{"compound": "RbCsAg3AuSb2", "space_group": "#8", "method": "DFT-PBEsol", "remark": "doubtful", "static dielectric constant": 18.0}
{"compound": "α-diarsenic tritelluride", "system": "biaxially strained by -2% in the (001) plane", "experimental value": "unstrained As2Te3 (monoclinic, C2/m): band gap = 1.0 eV (0 K)", "method": "HSE06+D3", "calculated smallest direct gap [eV]": 0.884, "energy relative to the unstrained cell [meV/atom]": 4.480, "mean in-plane stress, positive in tension [GPa]": -1.394}